Computed values

r²SCAN run on BaZn2S3 (space group P-4m2) finished: net moment = 0.00 μB per atom
r²SCAN+rVV10 run on Sr4Bi2O (space group I4mm) finished: net moment = 0.00 μB per atom
r²SCAN run on tetragonal zirconyl sulfate (space group P4/nmm) finished: net moment = 0.00 μB per atom
LDA run on tetragonal indium bismuthide (space group P4/nmm) finished: net moment = 0.00 μB per atom